Simulation summary

Within HSE06, δ-Ga (space group R-3m) (r2SCAN structure) is found to have a ballistic conductance per area (across the (0001) plane) of 0.729 ×10¹⁵ S/m², a ballistic conductance per area (across the (10-10) plane) of 0.673 ×10¹⁵ S/m², a ballistic conductance per area (across the (11-20) plane) of 0.667 ×10¹⁵ S/m² and a ballistic conductance per area (across the (10-11) plane) of 0.666 ×10¹⁵ S/m².